{"formula": "Re-substituted InGaZnO₄ (R3m, 11.1% of the Zn sublattice, 1.4×10²¹ cm⁻³)", "case": "crystal with distinct Ga and Zn layers, neutral supercell doping, frozen undoped r2SCAN lattice, site point group 1, scalar-relativistic (no SOC)", "xc": "TASK on r2SCAN geometries", "remark": "not checked against measurements; another form is close in energy, and other methods may prefer it", "dopant scattering potential for electrons (rms matrix element times cell volume, between states 0.73 Å⁻¹ apart and 1.51 eV from the band edge) [eV Å³]": 13}
{"formula": "Ce-doped rutile GeO₂ (P42/mnm) with 4.17% of the Ge sites substituted (1.5×10²¹ cm⁻³)", "case": "neutral dopant superlattice, lattice fixed at the undoped r2SCAN value, D_2h site, without SOC", "xc": "LAK on r2SCAN geometries", "remark": "not checked against measurements; another form is close in energy, and other methods may prefer it", "dopant scattering potential for electrons (rms matrix element times cell volume, between states 0.73 Å⁻¹ apart and 1.54 eV from the band edge) [eV Å³]": 6}
{"formula": "α-Ga₂O₃ (R-3c) with Zr/(Zr+Ga) = 3.12% (1.3×10²¹ cm⁻³)", "case": "neutral dopants on a regular lattice, r2SCAN cell of the dopant-free crystal, SOC off", "xc": "TASK on r2SCAN geometries", "remark": "not checked against measurements", "dopant scattering potential for electrons (rms matrix element times cell volume, between states 0.70 Å⁻¹ apart and 1.31 eV from the band edge) [eV Å³]": 52}
{"formula": "heavily tellurium-doped AlN (P63mc, 2.78% of the nitrogen replaced, 1.3×10²¹ dopant atoms/cm³)", "case": "neutral dopant superlattice, lattice fixed at the undoped r2SCAN value, C_s site, without SOC", "xc": "HSE06 on r2SCAN geometries", "remark": "not checked against measurements", "dopant scattering potential for electrons (rms matrix element times cell volume, between states 0.63 Å⁻¹ apart and 0.80 eV from the band edge) [eV Å³]": 68}
{"formula": "Sc-substituted InGaZnO₄ (R3m, 11.1% of the Zn sublattice, 1.4×10²¹ cm⁻³)", "case": "ordered uncharged dopants in a crystal with separate gallium and zinc layers, r2SCAN-optimized lattice of the undoped material, spin-orbit effects ignored", "xc": "LAK on r2SCAN geometries", "remark": "not checked against measurements", "dopant scattering potential for electrons (rms matrix element times cell volume, between states 0.73 Å⁻¹ apart and 1.51 eV from the band edge) [eV Å³]": 14}
{"formula": "B-doped InP (F-43m, 3.1×10²⁰ cm⁻³, 1.56% of In sites substituted)", "case": "periodic doping, neutral charge state, lattice vectors held at pristine r2SCAN+rVV10 values, SOC off", "xc": "LAK on r2SCAN geometries", "remark": "not checked against measurements", "dopant scattering potential for electrons (rms matrix element times cell volume, between states 0.93 Å⁻¹ apart and 0.88 eV from the band edge) [eV Å³]": 250}
{"formula": "Pb-doped SiGe (F-43m, 3.7×10²⁰ cm⁻³, 1.56% of Ge sites substituted)", "case": "ordered alloy, periodic dopants in charge state q = 0, undoped lattice parameters from r2SCAN, w/o SOC", "xc": "LAK on r2SCAN geometries", "remark": "not checked against measurements", "dopant scattering potential for electrons (rms matrix element times cell volume, between states 0.57 Å⁻¹ apart and 0.04 eV from the band edge) [eV Å³]": 5}
{"formula": "Si3Ge (P-4m2) with Sb on 1.04% of the Si sites (3.8×10²⁰ cm⁻³)", "case": "ordered alloy, periodic array of neutral dopants, site beside 2 Si and 2 Ge, at the undoped r2SCAN lattice, site symmetry mm2, no spin-orbit coupling", "xc": "TASK on r2SCAN geometries", "remark": "not checked against measurements; another form is close in energy, and other methods may prefer it", "dopant scattering potential for electrons (rms matrix element times cell volume, between states 0.57 Å⁻¹ apart and 0.21 eV from the band edge) [eV Å³]": 11}
{"formula": "MgZnO₂ in space group Pmc2₁ with 3.12% Sb substitution on the Zn sublattice, 6.6×10²⁰ cm⁻³", "case": "ordered alloy, charge-neutral dopants repeated periodically, cell at the pristine-host r2SCAN lattice, dopant site symmetry m (Cs), spin-orbit omitted", "xc": "DFT-r2SCAN", "remark": "not checked against measurements; another form is close in energy, and other methods may prefer it", "dopant scattering potential for electrons (rms matrix element times cell volume, between states 0.56 Å⁻¹ apart and 0.78 eV from the band edge) [eV Å³]": 180}
{"formula": "c-SrTiO₃:Ge (Pm-3m) with Ge_Ti on 12.5% of Ti sites, 2.1×10²¹ cm⁻³", "case": "neutral dopants on a regular lattice, r2SCAN cell of the dopant-free crystal, SOC off", "xc": "TASK on r2SCAN geometries", "remark": "not checked against measurements", "dopant scattering potential for electrons (rms matrix element times cell volume, between states 0.80 Å⁻¹ apart and 0.09 eV from the band edge) [eV Å³]": 86}
{"formula": "cubic ZnS (F-43m) with Br on 6.25% of the S sites (1.6×10²¹ cm⁻³)", "case": "periodic array of neutral dopants, at the undoped r2SCAN lattice, no spin-orbit coupling", "xc": "TASK on r2SCAN geometries", "remark": "not checked against measurements", "dopant scattering potential for electrons (rms matrix element times cell volume, between states 1.17 Å⁻¹ apart and 1.21 eV from the band edge) [eV Å³]": 10}
{"formula": "silicon-doped diamond (Fd-3m, 3.12% of C sites substituted, 5.5×10²¹ cm⁻³)", "case": "neutral dopants on a regular lattice, r2SCAN cell of the dopant-free crystal, SOC off", "xc": "LAK on r2SCAN geometries", "remark": "not checked against measurements", "dopant scattering potential for electrons (rms matrix element times cell volume, between states 1.25 Å⁻¹ apart and 0.34 eV from the band edge) [eV Å³]": 20}
{"formula": "Si₃Ge (P-4m2) doped with lead to 3.8×10²⁰ cm⁻³ (3.12% of the germanium sites)", "case": "ordered alloy, periodic dopants in charge state q = 0, undoped lattice parameters from r2SCAN, w/o SOC", "xc": "HSE06 on r2SCAN geometries", "remark": "not checked against measurements", "dopant scattering potential for electrons (rms matrix element times cell volume, between states 0.57 Å⁻¹ apart and 0.21 eV from the band edge) [eV Å³]": 15}
{"formula": "P-doped InSb (F-43m, 4.5×10²⁰ cm⁻³, 3.12% of Sb sites substituted)", "case": "periodic doping, neutral charge state, lattice vectors held at pristine r2SCAN+rVV10 values, SOC off", "xc": "HSE06 on r2SCAN geometries", "remark": "not checked against measurements", "dopant scattering potential for electrons (rms matrix element times cell volume, between states 0.83 Å⁻¹ apart and 0.74 eV from the band edge) [eV Å³]": 140}
{"formula": "I-doped CdTe (F-43m, 9.0×10²⁰ cm⁻³, 6.25% of Te sites substituted)", "case": "periodic doping, neutral charge state, lattice vectors held at pristine r2SCAN+rVV10 values, SOC off", "xc": "DFT-r2SCAN", "remark": "not checked against measurements", "dopant scattering potential for electrons (rms matrix element times cell volume, between states 0.96 Å⁻¹ apart and 1.06 eV from the band edge) [eV Å³]": 19}
{"formula": "Zn₂SnO₄ (P₄₁₂₂) doped with 1.5×10^21 cm^-3 Ta on Sn sites (12.5% substitution)", "case": "neutral dopants on a regular lattice, r2SCAN cell of the dopant-free crystal, SOC off", "xc": "HSE06 on r2SCAN geometries", "remark": "not checked against measurements", "dopant scattering potential for electrons (rms matrix element times cell volume, between states 0.81 Å⁻¹ apart and 1.69 eV from the band edge) [eV Å³]": 52}
{"formula": "GaN (space group P63mc) with 1.39% Sb occupancy of the N sites (6.1×10²⁰ Sb atoms per cm³)", "case": "neutral dopants on a regular lattice, r2SCAN cell of the dopant-free crystal, SOC off", "xc": "TASK on r2SCAN geometries", "remark": "not checked against measurements", "dopant scattering potential for electrons (rms matrix element times cell volume, between states 0.40 Å⁻¹ apart and 0.65 eV from the band edge) [eV Å³]": 57}
{"formula": "arsenic-doped diamond (Fd-3m, 0.781% of C sites substituted, 1.4×10²¹ cm⁻³)", "case": "neutral dopants on a regular lattice, r2SCAN cell of the dopant-free crystal, SOC off", "xc": "DFT-r2SCAN", "remark": "not checked against measurements", "dopant scattering potential for electrons (rms matrix element times cell volume, between states 0.88 Å⁻¹ apart and 0.00 eV from the band edge) [eV Å³]": 52}
{"formula": "Zr-doped rutile GeO₂ (P42/mnm) with 6.25% of the Ge sites substituted (2.2×10²¹ cm⁻³)", "case": "neutral dopants on a regular lattice, r2SCAN cell of the dopant-free crystal, SOC off", "xc": "TASK on r2SCAN geometries", "remark": "not checked against measurements", "dopant scattering potential for electrons (rms matrix element times cell volume, between states 0.90 Å⁻¹ apart and 1.89 eV from the band edge) [eV Å³]": 19}
{"formula": "Al-doped GaAs (F-43m, 6.9×10²⁰ cm⁻³, 3.12% of Ga sites substituted)", "case": "neutral dopants on a regular lattice, r2SCAN cell of the dopant-free crystal, SOC off", "xc": "LAK on r2SCAN geometries", "remark": "not checked against measurements", "dopant scattering potential for electrons (rms matrix element times cell volume, between states 0.96 Å⁻¹ apart and 0.42 eV from the band edge) [eV Å³]": 28}
{"formula": "MgZnO₂(Pmc21):Al_Mg 12.5%, 2.6×10²¹ cm⁻³", "case": "ordered alloy, periodic dopants in charge state q = 0, undoped lattice parameters from r2SCAN, w/o SOC", "xc": "TASK on r2SCAN geometries", "remark": "not checked against measurements", "dopant scattering potential for electrons (rms matrix element times cell volume, between states 0.96 Å⁻¹ apart and 1.88 eV from the band edge) [eV Å³]": 20}
{"formula": "3C-SiC (F-43m) with Se on 6.25% of the C sites (3.0×10²¹ cm⁻³)", "case": "periodic array of neutral dopants, at the undoped r2SCAN lattice, no spin-orbit coupling", "xc": "TASK on r2SCAN geometries", "remark": "not checked against measurements", "dopant scattering potential for electrons (rms matrix element times cell volume, between states 1.44 Å⁻¹ apart and 0.00 eV from the band edge) [eV Å³]": 170}
{"formula": "Sb-doped rutile GeO₂ (P42/mnm) with 6.25% of the Ge sites substituted (2.2×10²¹ cm⁻³)", "case": "neutral dopants on a regular lattice, r2SCAN cell of the dopant-free crystal, SOC off", "xc": "DFT-r2SCAN", "remark": "not checked against measurements", "dopant scattering potential for electrons (rms matrix element times cell volume, between states 0.90 Å⁻¹ apart and 1.89 eV from the band edge) [eV Å³]": 84}
{"formula": "α-Ga₂O₃ (R-3c) with Ge/(Ge+Ga) = 6.25% (2.6×10²¹ cm⁻³)", "case": "neutral dopants on a regular lattice, r2SCAN cell of the dopant-free crystal, SOC off", "xc": "TASK on r2SCAN geometries", "remark": "not checked against measurements", "dopant scattering potential for electrons (rms matrix element times cell volume, between states 0.86 Å⁻¹ apart and 1.91 eV from the band edge) [eV Å³]": 82}